r2SCAN run on BP (#216), interstitial-type Frank partial dislocation, 1/3⟨111⟩ partial dislocation, line along ⟨110⟩, fault in the (111) plane, core configuration of lowest energy found, periodic dipoles with 16 Å between cores (remark: not checked against measurements; the cell has little or no gap, so it may not be converged) finished: shortest B-P bond (at the P core) = 1.86 Å, longest B-P bond (at the P core) = 2.24 Å, shortest P-P bond (at the P core) = 2.16 Å, longest P-P bond (at the P core) = 2.34 Å